formula	space group	functional	remark	energy relative to the composition-weighted average of MgZn4Se5 and MgZn4Te5 in their I-4 forms [meV/atom]
ordered Mg0.2Zn0.8Te0.4Se0.6	P1	DFT (LDA)	doubtful: it includes the strain energy of another functional's geometry	18.79